Calculated properties

HSE06 on r2SCAN geometries gives a Zn atom (bonded to 5 O at 1.98 to 2.27 Å) in amorphous InGaZnO₄ (pristine, quenched model 3) (remark: such values missed their lab check; a learned potential made the glass) a quadrupole coupling C_Q of ⁶⁷Zn of 26.1 MHz.